Simulation summary

With HSE06 on r2SCAN+rVV10 geometries, we obtain for Gd-doped Pbcn HfO2 (6.25 cat.% Gd) with compensating O vacancies on 1.56% of O sites (in-plane lattice fixed to the polar phase's (001) plane at -2% biaxial strain, most stable orientation of this phase, one Hf30Gd2O63 special quasirandom structure) (remark: not checked against measurements; 4f levels left out) a computed electronic band gap (counting any defect levels) of 4.94 eV.

Calculations on a heterobilayer of HfSSe over SnS2, stacked AbC AcB, with atomic planes Se, Hf, S from the bottom up in the upper layer (sites labeled bottom to top, uppercase for anions and lowercase for cations, strained to the same lattice parameter) with HSE06 on r2SCAN+rVV10 geometries (remark: not checked against measurements) yield a computed electronic band gap of 1.33 eV.

Calculations on monoclinic Hf0.75Zr0.25O2, space group P21/c, doped with scandium (12.5% of cation sites) and containing 3.12% compensating oxygen vacancies (stress-free, Hf21Zr7Sc4O62 SQS supercell, one configuration) with HSE06 on r2SCAN+rVV10 geometries (remark: not checked against measurements) yield a computed electronic band gap (counting any defect levels) of 5.11 eV.

With hybrid DFT (HSE06), we obtain for polar orthorhombic HfO2 whose cation sites are 6.25% Y and 3.12% Ce, with 1.56% of the O sites vacant to compensate (stress-free, Hf29Y2CeO63 SQS supercell, one configuration) (remark: not checked against measurements) a computed electronic band gap (counting any defect levels) of 3.74 eV.

With DD-PBE0 on r2SCAN+rVV10 geometries, we obtain for (Sb, Li) co-doped rutile TiO2 with 3 Sb and 1 Li on Ti sites in 16 formula units (energetically preferred among sampled configurations, mechanically free, C2 structure) (remark: not checked against measurements; the rutile cell can't hold a distortion that may lower it) a computed electronic band gap of 3.34 eV.

Calculations on polar orthorhombic (Pca21) Hf0.5Zr0.5O2 with Sr on 3.12% of the cation sites and compensating vacancies on 1.56% of the O sites (clamped to the polar phase's (111) plane at -2% biaxial strain, in its own lowest orientation, one quasi-random Zr16Hf15SrO63 cell) with HSE06 on r2SCAN+rVV10 geometries (remark: not checked against measurements) yield a computed electronic band gap (counting any defect levels) of 5.21 eV.

Calculations on planar-constrained hexagonal h-GaN with 4.17% of the cations replaced by Mg and 4.17% by Ge (stress-free, Ga44Mg2Ge2N48 SQS supercell, one configuration) with HSE06 on r2SCAN+rVV10 geometries (remark: this method missed its lab check) yield a computed electronic band gap (counting any defect levels) of 2.65 eV.

Calculations on polar Pca2₁ HfO2 containing Y on 6.25% of cation sites together with compensating O-site vacancies on 1.56% of O sites (in-plane lattice fixed to the polar phase's (001) plane at +2% biaxial strain, most stable orientation of this phase, one Hf30Y2O63 special quasirandom structure) with HSE06 on r2SCAN+rVV10 geometries (remark: not checked against measurements) yield a computed electronic band gap (counting any defect levels) of 5.01 eV.

With HSE06 on r2SCAN+rVV10 geometries, we obtain for anatase TiO2 with 1 La for Ti and 1 P for Ti in 16 formula units (lowest arrangement found, stress-free, space group P1) (remark: not checked against measurements) a computed electronic band gap of 3.60 eV.

Calculations on rock salt GaN with Sr on 4.17% of the cation sites and Hf on 4.17% of the cation sites (stress-free, one quasi-random Ga44Sr2Hf2N48 cell) with DFT (r2SCAN) (remark: the same calculation in HSE06 missed its lab check) yield a computed electronic band gap (counting any defect levels) of 1.02 eV.

Calculations on La-doped Pbcn HfO2 (6.25 cat.% La) with compensating O vacancies on 1.56% of O sites (in-plane lattice fixed to the polar phase's (111) plane at +3% biaxial strain, most stable orientation of this phase, one Hf30La2O63 special quasirandom structure) with r2SCAN+rVV10 (remark: not checked against measurements) yield a computed electronic band gap (counting any defect levels) of 3.91 eV.

Calculations on polar Pca2₁ HfO2 containing Li on 6.25% of cation sites together with compensating O-site vacancies on 4.69% of O sites (zero pressure, single Hf30Li2O61 SQS realization, lowest switching path found with all atoms free to move independently, 32 f.u.) with HSE06 on r2SCAN+rVV10 geometries yield a computed electronic band gap (at the transition state) of 5.86 eV.

Calculations on a PtSSe (Se-Pt-S from the bottom) on ZrS2 bilayer with the ZrS2 layer on AbC and the PtSSe layer on BcA sites (sites labeled bottom to top, uppercase for anions and lowercase for cations, strained to the same lattice parameter) with optB86b-vdW (remark: not checked against measurements) yield a computed electronic band gap of 0.43 eV.

Calculations on antipolar Pbca-ZrO2 with 6.25% of the host cations replaced by germanium and 6.25% by titanium (stress-free, Zr28Ge2Ti2O64 SQS supercell, one configuration) with HSE06 on r2SCAN+rVV10 geometries (remark: not checked against measurements) yield a computed electronic band gap (counting any defect levels) of 4.48 eV.

Calculations on Fe-substituted wurtzite GaN (4.17% cation-site substitution) (stress-free, Ga46Fe2N48 SQS supercell, one configuration) with HSE06 on r2SCAN+rVV10 geometries (remark: this method missed its lab check) yield a computed electronic band gap (counting any defect levels) of 3.12 eV.